With MACE-MPA-0 (machine-learned potential), we obtain for HfPtGe (Pnma) a volume of 17.0 Å³ per atom.